Simulation summary

Sc2SbAsSe3Te3, ultrathin sheet; DFT-LDA; theoretical direct band gap: 1.076 eV